First-principles data

r2SCAN meta-GGA run on tantalum diboride [P6/mmm], one excess Li atom, on a B site, having kicked out the B atom finished: Li magnetic moment = 0 Bohr magnetons, defect relaxation volume = 15.2 Å^3, minimum Li-B distance = 1.93 angstrom
r2SCAN + a Boltzmann size-effect model run on InPd2 [Pnma], monocrystalline with (100) top facet, current flow in the plane of that facet and normal to [010], zero surface specularity (remark: not checked against measurements; its bulk resistivity comes from a calculation that missed its lab check) finished: line resistivity at 295 K (5 nm CD, aspect ratio 1) = 19.7 μΩ cm, line resistivity at 295 K (10 nm CD, aspect ratio 1) = 13.5 μΩ cm, line resistivity at 295 K (20 nm CD, aspect ratio 1) = 10.3 μΩ cm